With SevenNet-l3i5+D3(BJ) (machine-learned potential), we obtain for Li₂TlPO₄ (space group I-42m) an elastic modulus C44 of 0.99 GPa and a Hill-averaged Poisson ratio of 0.423. With PET-OMat-S (machine-learned potential), we obtain for CsKRb₂Mg₄Bi₄ (space group I4mm) an elastic modulus C44 of 7.44 GPa, a Hill-averaged Poisson ratio of 0.244, a polycrystalline longitudinal sound velocity of 2.521 km/s, an aggregate shear-wave velocity VS of 1.467 km/s and a θD from the mean sound velocity of 144.8 K. Calculations on Ca₂Rh₃Mg (space group R-3m) with PET-OMat-S (machine-learned potential) yield an elastic modulus C44 of 25.39 GPa, a Hill-averaged Poisson ratio of 0.338, a polycrystalline longitudinal sound velocity of 4.670 km/s, an aggregate shear-wave velocity VS of 2.312 km/s and a θD from the mean sound velocity of 289.5 K. With Stillinger-Weber (force field), we obtain for Cd8S3SeTe4 (space group P3m1) an elastic modulus C44 of 24.74 GPa, a Hill-averaged Poisson ratio of 0.275, a polycrystalline longitudinal sound velocity of 3.854 km/s, an aggregate shear-wave velocity VS of 2.148 km/s and a θD from the mean sound velocity of 230.4 K. With MACE-MPA-0 (machine-learned potential), we obtain for ZnScZr₂ (space group P4mm) an elastic modulus C44 of 55.93 GPa, a Hill-averaged Poisson ratio of 0.303, a polycrystalline longitudinal sound velocity of 4.529 km/s, an aggregate shear-wave velocity VS of 2.407 km/s and a θD from the mean sound velocity of 289.8 K. Calculations on NbVMo₂ (space group F-43m) with hybrid DFT (HSE06) yield an elastic modulus C44 of 21.46 GPa, a Hill-averaged Poisson ratio of 0.411, a polycrystalline longitudinal sound velocity of 5.775 km/s, an aggregate shear-wave velocity VS of 2.241 km/s and a θD from the mean sound velocity of 304.9 K. Calculations on Sr2Ca2P2S (space group I4/mmm) with DFT (PBEsol) yield an elastic modulus C44 of -33.61 GPa. With PET-OMat-S (machine-learned potential), we obtain for Ti₂V₃Ni (space group R-3m) an elastic modulus C44 of 61.43 GPa, a Hill-averaged Poisson ratio of 0.343, a polycrystalline longitudinal sound velocity of 6.058 km/s, an aggregate shear-wave velocity VS of 2.960 km/s and a θD from the mean sound velocity of 407.9 K. Calculations on WNb₆Pd (space group I4/mmm) with PET-MAD-S 1.6 (machine-learned potential) yield an elastic modulus C44 of 44.48 GPa, a Hill-averaged Poisson ratio of 0.354, a polycrystalline longitudinal sound velocity of 4.616 km/s, an aggregate shear-wave velocity VS of 2.192 km/s and a θD from the mean sound velocity of 283.2 K. Calculations on half-Heusler TiIrAs with DFT (PBEsol) yield an elastic modulus C44 of 81.64 GPa, a Hill-averaged Poisson ratio of 0.341, a polycrystalline longitudinal sound velocity of 5.162 km/s, an aggregate shear-wave velocity VS of 2.535 km/s and a θD from the mean sound velocity of 330.3 K. Calculations on MgLaAlPb₂ (space group P3m1) with PET-OMat-S (machine-learned potential) yield an elastic modulus C44 of 15.18 GPa, a Hill-averaged Poisson ratio of 0.325, a polycrystalline longitudinal sound velocity of 3.137 km/s, an aggregate shear-wave velocity VS of 1.597 km/s and a θD from the mean sound velocity of 172.1 K. Calculations on PdNi₄Zn₅ (space group P4/mmm) with MACE-MPA-0 (machine-learned potential) (remark: doubtful: it relaxed to a cell whose proportions differ from the given one's by over 8%) yield an elastic modulus C44 of 94.58 GPa and a Hill-averaged Poisson ratio of 0.369. With PET-OMat-S (machine-learned potential), we obtain for ScHfCu2 (space group I4/mmm) an elastic modulus C44 of 53.53 GPa, a Hill-averaged Poisson ratio of 0.327, a polycrystalline longitudinal sound velocity of 4.378 km/s, an aggregate shear-wave velocity VS of 2.222 km/s and a θD from the mean sound velocity of 288.3 K. With PET-OMat-S (machine-learned potential), we obtain for Hf₄GeSi (space group I422) an elastic modulus C44 of 108.5 GPa, a Hill-averaged Poisson ratio of 0.226, a polycrystalline longitudinal sound velocity of 4.622 km/s, an aggregate shear-wave velocity VS of 2.749 km/s and a θD from the mean sound velocity of 339.1 K. With MACE-MPA-0 (machine-learned potential), we obtain for Sn₃GeSi (space group R3m) an elastic modulus C44 of 12.76 GPa, a Hill-averaged Poisson ratio of 0.351, a calculated Vickers hardness (empirical relation) of 2.293 GPa, a polycrystalline longitudinal sound velocity of 3.585 km/s, an aggregate shear-wave velocity VS of 1.716 km/s and a θD from the mean sound velocity of 186.1 K. With DFT (PBEsol), we obtain for TiWMoIr (space group F-43m) an elastic modulus C44 of 121.9 GPa, an unscreened plasma energy averaged over polarisation directions of 4.366 eV, a (ρλ)_avg over directions of 10.70 10⁻¹⁶ Ω m², a Hill-averaged Poisson ratio of 0.308, a polycrystalline longitudinal sound velocity of 5.526 km/s and an aggregate shear-wave velocity VS of 2.909 km/s.